DFT results

## Ca$_{2}$LaSbO$_{6}$(001) surface [No. 14], 8.2 Å film
r²SCAN+D4 results
remark: doubtful: the cells may differ in a second way, such as a distortion that only some of them made, so their differences needn't come from the stated change
surface energy σ: 1.34 J/m^2

## Sn$_{2}$GeSi$_{5}$ [No. 156], Ge-site Ga (GaGe) (site 2 of 2), 1 in 6
r²SCAN results
unit-cell edge length a: 4.042 Å
c-axis length: 26.94 Å
average of the 4 shortest interatomic distances from the doping site: 2.449 Å
lattice volume change on a per-atom basis: -0.100 %

## BaMg$_{2}$As$_{2}$O$_{8}$ [No. 148]
HSE results
theoretical width of the largest electronic gap close to E$_{F}$: 5.757 eV
theoretical occupied-unoccupied gap: 5.757 eV

## SiAsS, nanosheet
SG4 results
electron affinity χ: 3.55 eV

## intermetallic Au$_{3}$Cu(11$\bar{2}$0) surface [No. 166], 8.5 Å film
PET-MAD-S 1.6 (machine-learned potential) results
surface energy σ: 1.20 J/m^2

## BaAgBiS3 [P21/m], neutral Ba-on-Bi antisite, 24-atom cell
DD-r²SCANH results
remark: doubtful: a missing or small moment may come from starting with too little spin, or none
theoretical width of the largest electronic gap close to E$_{F}$: 2.036 eV
total magnetic moment per cell: 0.000 μB
largest single-site spin moment (m$_{max}$): 0.000 μB

## TaSiGe$_{2}$ [No. 115]
BEEF-vdW results
remark: doubtful: the cell and its end members may not have kept one structure
excess enthalpy over a mechanical mixture of F$\bar{4}$3m SiGe and F$\bar{4}$3m TaGe: 152.1 meV per atom

## intermetallic Hf$_{2}$AgZn$_{2}$ [No. 127], neutral vacant Ag site (VAg), 30-atom cell
GGA-PBEsol results
N(E) within ~0.4 eV of E$_{F}$: 0.657 states/eV per atom

## NiAuSnSb [P3m1], (11-20) surface, 8.2 Å film
optB86b-vdW results
N(E) within ~0.2 eV of E$_{F}$: 0.619 states/eV per atom

## tungsten vanadium oxide (WVO$_{4}$) [No. 113], (100) face, 9.4 Å film
HSE results
remark: doubtful
electron affinity χ: 4.87 eV

## intermetallic Ca$_{6}$PdBi$_{2}$(10$\bar{1}$0) surface [No. 189], 21.7 Å film
HSE results
theoretical E$_{g}$: 0.00 eV

## Tl2AlGaSe4 [I-42m]
r²SCAN+rVV10 results
remark: doubtful: the cell and its end members may not have kept one structure
excess enthalpy over a mechanical mixture of I4/mcm TlGaSe$_{2}$ and I4/mcm TlAlSe$_{2}$: 1.790 meV per atom

## mercury zinc sulfide (HgZn$_{2}$S$_{3}$) [No. 36]
HSE results
heat of formation: -0.71 eV/atom

## Ga2GeTe [I-42d]
PET-MAD-S 1.6 (machine-learned potential) results
heat of formation: -0.25 eV/atom

## intermetallic YZr$_{2}$Zn$_{9}$ [No. 12], Zr-site Ta (TaZr), 1 in 6
r²SCAN results
N(E) within ~0.4 eV of E$_{F}$: 0.599 states/eV per atom

## Zr$_{3}$S$_{3}$Se$_{2}$Te [No. 156], Zr-site Ta (TaZr) (next to 6 S), 1 in 12
LDA results
remark: doubtful: it includes the strain energy of another functional's geometry
ΔE$_{sub}$: 2.05 eV

## BaPtZn3 [Cmc21], (010) surface, 6.0 Å film
HISS results
theoretical E$_{g}$: 0.00 eV

## tin silicide (SnSi$_{3}$) [No. 156], neutral vacant Si site (VSi) (site 6 of 6), 32-atom cell
SG4 results
N(E) within ~0.4 eV of E$_{F}$: 0.197 states/eV per atom

## InGaS2 [C2/c]
PET-OMAD-S (machine-learned potential) results
volume: 23.2 Å³ per atom

## Ga$_{8}$Te$_{3}$Se$_{5}$ [No. 8], nanosheet, 1 layer
r²SCAN+D3(BJ) results
average distance from each atom to its closest neighbor: 2.481 Å
geometric thickness (center to center of the outermost atoms): 4.950 Å
unit-cell edge length a: 3.888 Å
cell length b: 13.40 Å

## ScZnCrO4 [Imma]
PBEsol+SOC results
largest single-site spin moment (m$_{max}$): 2.688 μB
largest magnitude of the atomic orbital moment μ$_{L}$: 0.034 μB

## intermetallic ZrAu$_{3}$(100) surface [No. 59], 7.2 Å film
HSE results
theoretical E$_{g}$: 0.00 eV

## MgCd2Zn3S6 [Cm], neutral Zn-on-Cd antisite (site 1 of 2), 36-atom cell, from the pure elements
HSE results
remark: doubtful: it includes the strain energy of another functional's geometry
defect formation energy: -0.46 eV

## intermetallic MgGa [No. 63]
LDA results
N(E) within ~0.4 eV of E$_{F}$: 0.302 states/eV per atom